Simulation summary

compound & symmetry & method & remark & mixing enthalpy with respect to P3m1 NbNBr and P3m1 TaNBr [meV atom⁻¹] \\
\hline
TaNbN$_2$Br$_2$ & P3m1 & SCAN & doubtful: it includes the strain energy of another functional's geometry & -16.89 \\
Ta$_3$NbN$_4$Br$_4$ & P3m1 & SevenNet-l3i5 (machine-learned potential) & doubtful: it includes the strain energy of another functional's geometry & 51.84 \\
TaNb3N4Br4 & P3m1 & SCAN & doubtful: it includes the strain energy of another functional's geometry & -8.937 \\